Relaxed structures from a DFT study of Ga on Al's site near the interface of amorphous Al2O3 on amorphous InGa3Zn2O8

They can include metastable forms and reference structures, such as a clean host or a free molecule. Learned potentials proposed many of the starting structures, and made any amorphous part.

A periodic cell (Al51Ga31In10O158Zn20, charge -1, net moment 1 μB), relaxed in HSE06:
270
Lattice="11 0 0 0 11 0 0 0 25.3497" pbc="T T T"
Ga 8.37 3.948 0.214
O 7.866 9.364 0.205
O 0.278 9.897 0.259
In 2.52 3.898 0.406
Zn 7.551 0.315 0.705
Zn 3.586 0.683 0.676
O 5.597 7.185 0.672
Ga 5.534 5.236 0.945
Ga 9.579 9.084 0.917
Ga 3.439 7.336 0.977
O 3.678 5.466 1.109
O 8.945 5.503 1.124
O 5.775 3.188 1.187
In 10.979 6.19 1.241
O 1.511 7.717 1.166
O 8.982 2.865 1.579
O 0.332 0.983 1.728
O 2.963 2.303 1.667
Zn 10.929 2.871 1.657
O 3.277 10.112 1.73
Zn 1.429 9.7 1.883
O 8.976 10.547 2.118
O 6.275 0.358 2.18
O 0.751 4.475 2.323
O 9.87 7.804 2.316
Ga 6.039 2.103 2.609
O 3.932 7.815 2.743
O 5.982 5.522 2.773
Zn 8.296 6.415 2.756
Ga 10.274 0.384 3.138
O 7.237 8.011 3.061
Zn 8.71 3.657 3.283
Ga 5.612 7.296 3.326
Ga 3.844 9.878 3.445
Ga 2.823 2.026 3.455
In 7.281 10.015 3.466
O 0.369 9.842 3.585
O 4.648 2.546 3.851
O 7.282 2.455 3.918
Zn 4.773 4.585 3.908
O 0.939 6.732 3.854
Ga 10.701 8.084 3.957
O 2.862 0.357 4.122
Ga 1.258 4.822 4.066
O 9.994 1.867 4.254
O 8.694 5.247 4.284
Zn 2.79 7.14 4.279
O 5.414 9.744 4.373
O 1.754 2.964 4.567
O 3.094 5.223 4.65
O 8.645 10.685 4.918
O 2.954 8.915 5.002
O 5.147 7.213 5.146
Zn 1.598 10.337 5.116
Ga 8.296 1.525 5.199
Ga 5.462 2.458 5.566
O 5.896 4.262 5.611
O 10.029 8.025 5.632
O 0.513 4.714 5.805
Zn 10.689 2.922 5.866
Ga 4.61 8.843 5.958
O 6.628 1.144 6.08
In 7.81 4.985 6.19
Zn 4.811 5.859 6.421
O 8.735 2.869 6.483
In 2.428 3.879 6.522
Zn 10.745 6.345 6.593
O 4.028 2.443 6.736
In 9.114 9.585 6.697
O 0.6 10.299 6.714
O 4.534 10.436 6.978
O 7.091 9.174 7.216
O 0.946 2.494 7.445
Ga 6.306 10.82 7.364
O 9.181 5.732 7.467
O 1.31 7.072 7.507
O 3.625 5.095 7.738
O 6.318 6.002 7.657
Zn 1.504 0.634 7.752
O 4.226 8.039 7.761
Ga 0.856 8.769 7.813
O 8.853 0.272 8.071
Ga 4.432 1.922 8.447
In 8.035 2.227 8.476
O 10.108 8.889 8.504
O 6.117 1.165 8.685
Zn 2.883 6.709 8.695
Ga 3.865 9.776 8.653
In 6.186 7.823 8.769
O 3.142 0.728 8.883
Ga 5.455 4.832 8.956
O 2.058 9.486 8.956
O 7.124 3.992 9.115
Ga 0.368 2.748 9.222
Zn 8.779 5.134 9.235
O 9.645 3.223 9.529
O 5.473 9.689 9.626
O 0.257 0.879 9.708
O 4.488 3.297 9.658
O 1.613 3.964 9.845
Ga 9.598 10.928 9.773
Ga 9.494 7.919 9.937
O 4.866 6.303 9.966
O 7.778 7.312 9.989
Zn 1.922 0.045 10.362
O 10.07 6.246 10.374
Zn 6.298 0.232 10.553
O 8.216 0.995 10.566
O 2.152 6.918 10.664
Ga 3.085 3.36 10.833
O 9.784 9.475 11.018
In 0.75 5.426 11.169
O 2.977 9.827 11.377
O 2.453 1.774 11.552
In 9.136 2.587 11.646
Zn 7.831 6.299 11.751
Ga 4.426 6.379 11.76
Ga 2.214 8.298 11.916
O 10.975 3.551 11.992
O 5.337 1.007 12.072
O 3.56 4.676 12.054
O 8.213 4.441 12.173
O 6.072 6.914 12.419
Zn 3.678 0.184 12.542
O 10.309 1.127 12.849
Ga 1.092 1.576 12.835
Ga 9.859 9.088 12.859
O 3.504 7.473 13.006
O 8.51 7.817 13.012
O 0.649 8.333 13.006
O 0.606 5.653 13.299
Ga 6.196 1.827 13.427
O 1.985 0.107 13.555
O 8.037 2.096 13.646
Ga 6.744 8.235 13.553
O 5.993 3.632 13.697
Al 0.051 4.058 13.701
Al 7.821 4.047 13.846
Zn 4.137 4.144 13.779
O 6.585 10.028 13.807
O 1.295 2.878 14.093
Al 0.743 7.067 14.275
O 9.739 10.043 14.428
Ga 9.461 0.954 14.586
O 9.55 4.029 14.624
O 7.465 5.554 14.793
Al 3.764 7.498 14.842
O 4.23 5.704 15.041
O 5.54 1.343 15.144
O 5.801 7.61 15.116
O 3.39 9.303 15.111
Al 2.044 10.496 15.177
O 2.119 6.779 15.276
Al 6.51 10.831 15.342
O 10.408 7.357 15.35
O 3.326 3.43 15.516
Al 5.888 5.788 15.665
Ga 8.808 6.496 15.701
O 8.104 0.36 15.931
O 10.57 1.905 15.905
Al 1.482 2.524 15.861
Al 2.588 5.124 15.899
Al 9.989 9.046 15.946
O 2.34 0.981 16.065
O 0.894 4.284 16.149
O 8.302 8.289 16.105
O 0.706 9.704 16.066
Al 4.825 2.689 16.179
Al 9.874 3.553 16.413
O 5.851 4.12 16.515
O 5.774 9.801 16.539
Al 4.109 9.363 16.748
Al 6.634 8.218 16.756
O 8.157 2.856 16.969
O 9.043 5.147 16.967
O 4.105 7.652 17.014
O 6.739 6.378 17.195
Al 7.378 4.4 17.382
Al 8.059 1.199 17.494
O 2.718 5.316 17.639
O 2.952 10.207 17.647
O 4.4 1.942 17.679
O 1.634 2.534 17.826
Al 1.204 9.63 17.793
Al 2.772 1.033 17.935
O 10.285 9.122 18.13
O 10.393 3.459 18.233
Al 1.254 4.352 18.227
Al 2.952 6.987 18.162
O 1.49 7.962 18.235
O 6.631 0.607 18.344
O 9.462 0.819 18.498
O 6.929 8.532 18.485
O 0.982 0.207 18.615
Al 0.024 1.81 18.571
O 0.201 5.744 18.569
Al 7.337 6.829 18.943
Al 9.559 5.063 18.96
Al 10.838 7.44 18.954
O 7.59 4.78 19.098
O 9.081 6.865 19.091
Al 5.234 1.543 19.221
Al 6.472 10.055 19.411
Al 9.563 10.255 19.356
O 4.807 9.358 19.645
O 3.499 0.927 19.68
O 3.555 6.819 19.79
O 1.946 4.268 20.038
O 6.056 2.905 20.134
O 6.048 6.439 20.102
O 8.067 10.087 20.228
O 0.558 1.891 20.284
Al 1.075 0.149 20.497
Al 6.228 4.696 20.526
O 5.819 0.46 20.633
Al 4.997 7.836 20.637
O 2.185 9.737 20.591
O 9.872 4.706 20.682
O 0.281 7.49 20.672
Al 3.861 10.456 20.683
Al 3.02 5.489 20.793
O 10.531 10.325 20.792
Al 1.399 3.061 21.222
O 4.445 4.589 21.368
Al 6.665 1.818 21.484
Al 0.141 5.824 21.532
Al 1.819 8.145 21.53
O 6.347 8.613 21.578
O 1.901 6.255 21.918
O 3.684 8.231 21.881
Al 7.706 9.583 21.89
O 8.338 2.351 21.973
O 7.267 4.878 22.031
Al 8.954 4.222 22.143
O 2.764 2.453 22.241
O 1.103 0.383 22.29
O 0.516 4.001 22.39
O 4.002 10.942 22.479
Al 4.213 3.387 22.648
Al 10.717 10.172 22.602
O 9.185 9.058 22.72
O 7.198 0.106 22.846
O 5.704 2.454 22.838
O 9.872 6.039 22.763
Al 2.57 0.833 23.042
O 0.899 8.814 23.032
Al 6.647 5.774 23.435
O 5.082 6.405 23.38
Al 8.526 1.367 23.462
Al 9.329 7.475 23.545
Al 4.293 7.922 23.476
Al 5.464 10.819 23.512
O 10.024 0.48 23.868
O 9.323 3.775 23.93
O 7.654 7.117 24.019
Al 0.089 3.975 24.06
O 5.467 9.154 24.123
O 4.101 3.487 24.406
O 2.964 8.027 24.626
O 2.154 0.566 24.694
Al 5.759 2.594 24.762
O 6.692 4.593 24.82
Al 1.128 8.388 24.776
O 5.163 0.868 24.892
O 7.576 1.911 24.858
O 0.966 5.157 25.004
O 10.341 7.707 24.982
Al 6.653 8.199 25.047
O 0.558 2.597 25.058
Al 0.442 0.755 25.216

A periodic cell (Al103Ga61In20O316Zn40), relaxed in HSE06:
540
Lattice="11 11 0 -11 11 0 0 0 25.3497" pbc="T T T"
Ga -2.636 3.934 0.219
O -3.14 9.359 0.223
O 7.86 9.363 0.218
Ga -2.631 14.938 0.217
O 0.275 9.896 0.272
O 0.27 20.9 0.272
In 2.527 3.899 0.4
In 2.526 14.894 0.396
O -5.393 7.189 0.707
O 5.61 7.193 0.707
Zn -3.47 11.303 0.697
Zn 7.519 11.303 0.694
Zn -7.419 11.685 0.669
Zn 3.586 11.683 0.669
Ga -1.422 9.081 0.923
Ga -5.461 16.242 0.945
Ga 5.536 16.237 0.944
Ga -1.424 20.084 0.921
Ga 3.437 7.333 0.982
Ga 3.432 18.329 0.978
O -2.061 5.489 1.145
O 3.683 5.466 1.119
O -2.06 16.491 1.146
O 3.679 16.462 1.115
In -0.031 6.188 1.235
O 1.509 7.712 1.175
O -5.217 14.186 1.195
O 5.78 14.184 1.193
In -0.03 17.189 1.23
O 1.505 18.715 1.171
O -2.022 2.858 1.597
O -2.021 13.86 1.595
Zn -0.072 13.881 1.65
O 0.333 0.993 1.73
Zn -0.073 2.881 1.653
O -7.729 10.129 1.745
O 3.276 10.126 1.746
O 0.335 11.993 1.727
O -8.039 13.308 1.672
O 2.964 13.306 1.671
Zn -9.57 9.689 1.882
Zn 1.434 9.691 1.883
O -2.026 10.538 2.139
O 8.97 10.539 2.142
O -4.721 11.356 2.193
O 6.273 11.355 2.194
O 0.73 4.486 2.344
O -1.13 7.797 2.327
O 0.729 15.485 2.342
O -1.131 18.799 2.322
Ga -4.958 13.101 2.612
Ga 6.04 13.101 2.613
O -7.079 7.818 2.744
O -5.02 5.515 2.78
Zn -2.703 6.412 2.769
O 3.925 7.82 2.75
O -5.018 16.519 2.782
Zn -2.703 17.419 2.766
O -3.76 8.001 3.1
O 7.24 8.006 3.105
Ga -0.717 11.386 3.125
Ga 10.28 11.387 3.127
Zn -2.32 3.671 3.277
Ga -5.397 7.293 3.309
Ga 5.606 7.295 3.319
Zn -2.321 14.68 3.271
Ga -7.16 9.888 3.454
Ga 3.842 9.887 3.457
In -3.72 10.007 3.469
In 7.279 10.012 3.474
Ga -8.18 13.026 3.456
Ga 2.82 13.025 3.455
O 0.369 9.844 3.588
O 0.366 20.843 3.587
O 0.943 6.738 3.896
O 7.276 13.446 3.939
O -6.352 13.548 3.855
O -3.723 13.453 3.936
O 4.648 13.547 3.857
Zn -6.233 15.584 3.903
Zn 4.767 15.582 3.905
O 0.94 17.737 3.892
Ga -0.296 8.087 3.961
Ga -0.3 19.086 3.959
Ga 1.253 4.829 4.077
O -8.139 11.367 4.142
O 2.861 11.365 4.14
Ga 1.252 15.827 4.075
O -1.002 1.832 4.284
O -2.314 5.237 4.306
Zn 2.798 7.143 4.293
O -0.999 12.831 4.282
O -2.314 16.244 4.303
Zn 2.796 18.141 4.287
O -5.59 9.753 4.381
O 5.41 9.758 4.39
O 1.753 2.963 4.574
O 1.753 13.962 4.574
O 3.095 5.216 4.662
O 3.094 16.214 4.661
O -8.055 8.922 5.008
O 2.947 8.924 5.014
O -2.391 10.673 4.951
O 8.609 10.672 4.959
O -5.877 7.216 5.138
O 5.124 7.22 5.146
Zn -9.413 10.342 5.113
Zn 1.589 10.344 5.116
Ga -2.701 12.518 5.204
Ga 8.298 12.517 5.213
O -0.972 8.03 5.637
Ga -5.527 13.462 5.559
Ga 5.471 13.458 5.562
O -5.103 15.267 5.619
O 5.899 15.262 5.62
O -0.978 19.027 5.634
O 0.517 4.703 5.821
O 0.515 15.701 5.818
Zn -0.305 2.912 5.865
Zn -0.303 13.908 5.863
Ga -6.4 8.845 5.955
Ga 4.6 8.85 5.965
O -4.366 12.162 6.111
O 6.632 12.16 6.117
In -3.197 4.974 6.209
In -3.2 15.979 6.202
Zn 4.797 5.866 6.42
Zn 4.801 16.863 6.413
O -2.251 2.851 6.502
In 2.433 3.869 6.515
O -2.253 13.857 6.492
In 2.431 14.868 6.515
Zn -0.257 6.343 6.589
Zn -0.262 17.341 6.583
In -1.888 9.58 6.705
In 9.108 9.576 6.712
O 0.582 10.304 6.707
O 4.039 13.448 6.739
O -6.958 13.451 6.736
O 0.575 21.299 6.702
O -6.469 10.434 6.976
O 4.529 10.44 6.989
O -3.905 9.181 7.233
O 7.088 9.18 7.242
Ga -4.703 10.819 7.368
Ga 6.298 10.821 7.379
O 0.956 2.48 7.451
O -1.819 5.725 7.467
O 1.312 7.075 7.495
O 0.955 13.481 7.452
O -1.823 16.723 7.465
O 1.316 18.067 7.48
O 3.612 5.095 7.735
O -4.696 6.014 7.652
O 3.619 16.092 7.731
O -4.699 17.012 7.66
O -6.782 8.042 7.769
O 4.214 8.046 7.779
Ga 0.853 8.768 7.797
Zn -9.509 11.606 7.769
Zn 1.497 11.609 7.781
Ga 0.849 19.758 7.787
O -2.13 11.269 8.082
O 8.863 11.261 8.102
Ga -6.562 12.925 8.445
Ga 4.439 12.927 8.449
O -0.891 8.872 8.49
In -2.961 13.215 8.474
In 8.043 13.216 8.495
O -0.893 19.844 8.477
Zn 2.863 6.699 8.709
Ga -7.141 9.779 8.653
Ga 3.859 9.783 8.665
O -4.88 12.165 8.691
O 6.12 12.168 8.699
Zn 2.871 17.703 8.69
In -4.823 7.826 8.772
In 6.168 7.825 8.783
O -8.962 9.521 8.912
O 2.039 9.53 8.927
O -7.851 11.732 8.872
O 3.149 11.743 8.894
Ga -5.555 15.834 8.949
Ga 5.45 15.836 8.946
O -3.876 3.993 9.057
O -3.882 14.986 9.065
Ga 0.373 2.748 9.222
Zn -2.216 5.132 9.239
Ga 0.368 13.749 9.223
Zn -2.227 16.128 9.234
O -1.346 3.225 9.542
O -1.357 14.215 9.526
O -5.526 9.697 9.617
O 5.471 9.702 9.633
O -6.518 14.302 9.649
O 0.26 0.88 9.707
O 0.263 11.882 9.707
O 4.488 14.306 9.653
Ga -1.395 10.937 9.783
Ga 9.593 10.955 9.811
O 1.608 14.962 9.847
O 1.602 3.962 9.858
Ga -1.502 7.918 9.932
Ga -1.515 18.917 9.926
O -6.134 6.299 9.966
O 4.856 6.296 9.971
O -3.221 7.321 9.972
O -3.23 18.312 9.98
O -0.937 6.243 10.373
Zn -9.063 11.054 10.36
Zn 1.936 11.065 10.383
O -0.947 17.241 10.37
O 2.105 6.914 10.648
Zn -4.706 11.236 10.554
Zn 6.292 11.25 10.566
O -2.78 12 10.563
O 8.217 12.029 10.575
O 2.114 17.919 10.631
Ga 3.081 3.356 10.834
Ga 3.084 14.359 10.834
O -1.203 9.483 10.999
O -1.223 20.479 10.998
In 0.724 5.406 11.21
In 0.733 16.423 11.172
O -8.007 9.803 11.333
O 2.975 9.809 11.364
O -8.547 12.752 11.512
O 2.448 12.773 11.545
In -1.833 2.613 11.686
Zn -3.157 6.318 11.746
In -1.86 13.581 11.663
Ga 4.441 6.364 11.774
Zn -3.158 17.304 11.756
Ga 4.448 17.368 11.767
Ga 2.203 8.28 11.913
Ga 2.214 19.287 11.896
O -0.034 14.553 11.998
O 3.569 15.671 12.049
O -0.012 3.562 12.073
O -2.804 4.458 12.144
O 3.57 4.664 12.05
O -5.667 12.001 12.067
O 5.332 12.02 12.079
O -2.798 15.437 12.154
O -4.917 6.918 12.417
O 6.082 6.915 12.415
Zn -7.312 11.147 12.534
Zn 3.697 11.146 12.556
O -0.689 1.08 12.81
Ga 1.088 1.542 12.799
O -0.684 12.103 12.842
Ga 1.098 12.559 12.843
Ga -1.136 9.102 12.853
Ga -1.136 20.099 12.854
O 3.505 7.468 12.991
O -2.493 7.848 12.967
O 0.637 8.332 13.006
O 3.503 18.466 12.983
O -2.487 18.832 12.988
O 0.646 19.327 12.981
O 0.666 5.656 13.31
O 0.613 16.652 13.291
Ga -4.807 12.825 13.423
Ga 6.209 12.854 13.422
O -9.01 11.064 13.519
O 1.995 11.089 13.545
Ga -4.247 8.244 13.553
Ga 6.748 8.238 13.554
O -2.962 13.092 13.624
O 8.051 13.105 13.619
O -5.01 14.631 13.683
O 6.015 14.663 13.693
Al 0.061 15.058 13.716
Al -3.157 4.093 13.835
Al 0.156 4.068 13.842
Zn 4.128 4.131 13.785
O -4.418 10.038 13.799
O 6.577 10.031 13.794
Al -3.185 15.053 13.835
Zn 4.144 15.144 13.779
O 1.383 2.804 14.043
O 1.304 13.868 14.082
Al 0.723 7.071 14.292
Al 0.745 18.069 14.266
O -1.272 10.028 14.437
O 9.742 10.045 14.426
O -1.454 4.025 14.599
Ga -1.54 11.943 14.59
Ga 9.464 11.957 14.571
O -1.457 15.026 14.612
O -3.478 5.61 14.799
Al -7.228 7.498 14.829
Al 3.76 7.505 14.834
O -3.539 16.562 14.779
O 4.217 5.709 15.027
O 4.241 16.707 15.027
O -5.202 7.615 15.101
O 5.798 7.612 15.109
O -7.598 9.3 15.097
O 3.407 9.309 15.1
O -5.463 12.349 15.138
O 5.543 12.356 15.128
Al -8.948 10.489 15.156
Al 2.047 10.484 15.174
O 2.113 6.819 15.285
O -0.649 7.292 15.339
Al -4.494 10.837 15.338
Al 6.506 10.837 15.33
O 2.126 17.783 15.259
O -0.592 18.358 15.336
O 3.327 3.438 15.525
O 3.333 14.433 15.506
Al -5.091 5.791 15.634
Al -2.207 6.5 15.745
Al -5.12 16.795 15.657
Ga -2.193 17.497 15.697
Al 1.518 2.522 15.821
O -0.42 1.915 15.872
O 0.855 4.301 15.885
Al 2.556 5.139 15.866
Al -1.019 9.005 15.946
O -2.902 11.366 15.925
O 8.099 11.379 15.912
O -0.435 12.905 15.891
Al 1.483 13.525 15.855
Al 2.589 16.128 15.889
Al -1.004 20.046 15.946
O 0.708 9.666 16.046
O 0.719 20.697 16.049
O -2.699 8.225 16.099
O -8.648 11.971 16.051
O 2.328 11.976 16.055
O 0.893 15.287 16.113
O -2.696 19.293 16.092
Al -6.172 13.696 16.18
Al 4.835 13.699 16.172
Al -1.125 3.573 16.382
Al -1.134 14.552 16.406
O -5.22 9.8 16.532
O 5.777 9.804 16.533
O -5.15 15.128 16.505
O 5.873 15.125 16.487
Al -6.886 9.361 16.738
Al 4.113 9.357 16.746
Al -4.369 8.214 16.75
Al 6.641 8.223 16.751
O -1.943 5.188 16.937
O -2.822 2.876 16.962
O 4.099 7.644 17.011
O -6.885 7.65 17.01
O -2.848 13.86 16.964
O -1.957 16.149 16.958
O -4.244 6.375 17.179
O -4.259 17.383 17.187
Al -3.607 4.421 17.366
Al -3.624 15.408 17.377
Al -2.943 12.204 17.49
Al 8.061 12.215 17.478
O 2.654 5.307 17.61
O -8.035 10.206 17.643
O 2.948 10.206 17.632
O 2.715 16.318 17.628
O -6.598 12.948 17.677
O 4.403 12.948 17.666
O 1.641 2.579 17.771
Al 1.2 9.629 17.779
O 1.634 13.538 17.812
Al 1.216 20.634 17.778
Al -8.222 12.035 17.919
Al 2.773 12.034 17.924
Al 2.936 6.978 18.15
O -0.724 9.121 18.111
O -0.71 20.134 18.111
O -0.575 3.484 18.197
O 1.484 7.965 18.24
O -0.604 14.462 18.222
Al 1.258 15.354 18.231
Al 2.956 17.988 18.156
O 1.494 18.966 18.227
Al 1.28 4.345 18.342
O -4.37 11.612 18.341
O 6.638 11.62 18.336
Al 0.029 1.818 18.532
O -4.069 8.533 18.476
O 6.932 8.538 18.48
O -1.54 11.821 18.493
O 9.47 11.829 18.476
O 0.216 5.741 18.597
O -9.999 11.229 18.582
O 0.981 11.205 18.605
Al 0.024 12.81 18.565
O 0.205 16.746 18.566
Al -3.657 6.833 18.939
Al -3.66 17.834 18.938
Al -0.156 18.445 18.946
Al -1.44 5.07 18.955
Al -0.159 7.445 18.96
Al -1.439 16.067 18.954
O -3.396 4.787 19.085
O -1.912 6.871 19.085
O -3.408 15.787 19.094
O -1.914 17.872 19.078
Al -5.767 12.551 19.222
Al 5.236 12.554 19.211
Al -1.441 10.255 19.349
Al 9.562 10.265 19.341
Al -4.528 10.06 19.4
Al 6.474 10.064 19.4
O -6.186 9.361 19.647
O 4.808 9.364 19.637
O -7.505 11.936 19.675
O 3.502 11.934 19.665
O 3.555 6.801 19.772
O 3.558 17.818 19.785
O 1.95 15.267 20.035
O 1.977 4.255 20.069
O -4.947 6.441 20.096
O 6.053 6.446 20.102
O -4.946 13.913 20.138
O 6.059 13.913 20.132
O 0.575 1.911 20.246
O -2.937 10.082 20.225
O 8.069 10.097 20.219
O 0.563 12.891 20.275
Al 1.075 11.147 20.491
Al -9.913 11.164 20.473
Al -4.763 15.704 20.528
Al 6.231 15.701 20.525
Al -6.001 7.838 20.635
Al 4.999 7.843 20.625
O -8.809 9.747 20.586
O 2.195 9.744 20.597
O -5.184 11.466 20.632
O 5.816 11.466 20.625
O -1.126 4.708 20.678
O 0.277 7.501 20.679
Al -7.132 10.467 20.678
Al 3.87 10.473 20.673
O -1.128 15.713 20.677
O 0.281 18.502 20.666
Al 3.035 5.502 20.82
O -0.469 10.32 20.783
Al 3.02 16.492 20.793
O -0.46 21.34 20.769
Al 1.401 3.044 21.244
Al 1.398 14.06 21.22
O 4.458 4.602 21.392
O 4.447 15.597 21.376
Al 0.134 5.833 21.533
Al 1.818 8.152 21.533
Al -4.334 12.823 21.484
Al 6.666 12.822 21.48
Al 0.139 16.833 21.524
Al 1.82 19.152 21.524
O -4.656 8.602 21.594
O 6.343 8.621 21.578
O 1.892 6.255 21.923
O -7.318 8.223 21.881
O 3.685 8.203 21.877
Al -3.297 9.578 21.888
Al 7.707 9.588 21.881
O 1.896 17.258 21.913
O -3.731 4.881 22.032
O -2.66 13.351 21.979
O 8.339 13.354 21.975
O -3.727 15.882 22.035
Al -2.044 4.222 22.144
Al -2.039 15.224 22.144
O 2.764 13.451 22.239
O -9.898 11.41 22.269
O 1.097 11.385 22.286
O -8.227 13.454 22.254
O 0.506 3.991 22.393
O 0.509 14.997 22.387
O -6.996 10.94 22.481
O 4.003 10.94 22.477
Al -0.285 10.171 22.596
Al 4.213 14.385 22.646
Al -0.279 21.185 22.583
O -1.815 9.057 22.721
Al -6.777 14.387 22.657
O -1.81 20.067 22.709
O -1.13 6.036 22.768
O 7.199 11.109 22.844
O -5.29 13.451 22.847
O 5.705 13.452 22.839
O -1.123 17.045 22.761
O -3.801 11.102 22.85
O 0.9 8.818 23.038
Al -8.43 11.828 23.039
Al 2.566 11.829 23.036
O 0.903 19.832 23.03
Al -4.352 5.774 23.438
O -5.918 6.407 23.419
O 5.089 6.408 23.426
Al -4.345 16.775 23.44
Al -1.673 7.475 23.546
Al -6.71 7.925 23.477
Al 4.292 7.923 23.478
Al -5.534 10.815 23.515
Al 5.466 10.816 23.509
Al -2.475 12.36 23.462
Al 8.528 12.368 23.461
Al -1.669 18.483 23.536
O -1.679 3.776 23.94
O -0.975 11.477 23.873
O 10.03 11.484 23.865
O -1.675 14.785 23.939
O -3.345 7.114 24.03
O -3.34 18.121 24.023
Al 0.086 3.974 24.064
O -5.537 9.153 24.135
O 5.465 9.154 24.128
Al 0.091 14.976 24.057
O -6.89 14.484 24.416
O 4.104 14.48 24.407
O 2.964 8.03 24.635
O 2.96 19.031 24.633
O -8.852 11.558 24.69
O 2.153 11.563 24.691
O -4.309 4.59 24.826
Al 1.127 8.39 24.779
Al -5.234 13.591 24.767
Al 5.762 13.592 24.761
O -4.304 15.595 24.829
Al 1.125 19.396 24.772
O -5.828 11.862 24.902
O 5.175 11.861 24.899
O -3.418 12.909 24.865
O 7.581 12.911 24.863
O 0.967 5.153 25.012
O -0.662 7.705 24.989
Al 6.65 8.195 25.047
O 0.969 16.153 25.01
O -0.661 18.71 24.982
O 0.561 2.599 25.064
Al -4.352 8.193 25.052
O 0.561 13.599 25.06
Al 0.438 0.756 25.214
Al 0.44 11.755 25.212
